DFT results

| Crystal | Symmetry | System | Method | Result |
|---|---|---|---|---|
| 2H-tungsten disulfide | - | H_{i}-Mo_{W} pair, 2H polytype, lattice fixed to experiment, defect charge -1, point group Cs | DFT-r2SCAN | d(H–S) at the defect 1.449 angstrom; total spin moment m_spin 0 μ_B |
| C | Fd-3m | S on C's site next to interstitial H, charge 0, Cs symmetry | HSE06 at r2SCAN's lattice | d(H–S) at the defect 1.278 angstrom |